At the r2SCAN level, Al7MgSb8 (F-43m) shows an elastic shear modulus of 18 GPa and a modulus of elasticity of 49 GPa.